First-principles data

At the rVV10 level, CdCoS2 (No. 115) (remark: not the ground state) shows a lowest zone-center optical phonon frequency (negative if imaginary) of 69.26 cm-1.
At the GGA-PBEsol level, Au2HgSiS3Te (No. 8) (+0.75% biaxial strain in the (001) plane) (remark: without LO-TO splitting) shows a highest optical phonon frequency at Γ of 494 cm-1.
According to PET-OMAD-S (machine-learned potential), RbLiCu2Br4 (No. 23) has a lowest zone-center optical phonon frequency (negative if imaginary) of 26.60 cm-1.
At the GGA-PBEsol level, Pb4Cd2S3Se3 (C2/m) shows a calculated energy band gap of 0.46 eV.
According to PET-MAD-S 1.6 (machine-learned potential), SrLaAg2As2 (No. 164) has a Voigt–Reuss–Hill shear modulus of 30.02 GPa, a Young's modulus (Voigt–Reuss–Hill average) of 76.83 GPa, a single-crystal elastic constant C11 of 111.2 GPa, a single-crystal elastic constant C12 of 48.54 GPa, a single-crystal elastic constant C13 of 35.89 GPa and a single-crystal elastic constant C33 of 74.75 GPa.
At the PET-OMat-S+D3(BJ) (machine-learned potential) level, chalcopyrite ZnGeN2 shows an enthalpy of formation of -0.33 eV atom⁻¹.
At the r²SCAN+SOC level, YLiSSe (No. 35) shows an average volume per atom of 22.6 Å3/atom.
At the HISS level, Ti4ZrS5Se5 (No. 156) (on the lattice of Hf4ZrS5Se5) shows a calculated energy band gap of 0.75 eV.
At the r²SCAN level, MgCdSTe (No. 25) shows a distance from Te to its farthest first-shell neighbor of 2.791 Å.
According to HSE, Hf2CSe (No. 160) has a near-Fermi-level density of states (DOS, window half-width ≈ 0.2 eV) of 0.095 states/eV per atom.
At the HSE level, TiMoCo6 (No. 123) shows a near-Fermi-level density of states (DOS, window half-width ≈ 0.2 eV) of 0.338 states/eV per atom.
According to r²SCAN, LaNiO4 (No. 2) (remark: doubtful: this method may have relaxed the cell to another structure than the given one; without LO-TO splitting) has a highest optical phonon frequency at Γ of 850 cm-1.
According to r²SCAN, BaZrAsPO8 (No. 8) (-1.6% biaxial strain in the (001) plane) has a unit-cell parameter a of 8.443 Å, a b of 5.377 Å, a cell length c of 8.045 Å, a density of 4.215 g/cm^3, an average distance from each atom to its closest neighbor of 1.736 Å and a shortest Zr–neighbor distance in the first coordination shell of 2.029 Å.
According to GGA-PBEsol, Sc2GaN3 (Pmmm) has a density of 5.216 g/cm^3, an average distance from each atom to its closest neighbor of 2.181 Å, a unit-cell parameter a of 3.113 Å, a b of 4.443 Å, a cell length c of 9.285 Å and an average nearest-neighbor distance at the 6-coordinate Ga site of 2.192 Å.
At the r²SCAN level, Sr2PdAuN (P4/mmm) (on the lattice of Sr2PdCuN) shows a calculated energy band gap of 0.00 eV.
At the PET-MAD-S 1.6 (machine-learned potential) level, Mg3Se2Te (No. 44) shows a lowest zone-center optical phonon frequency (negative if imaginary) of 59.97 cm-1.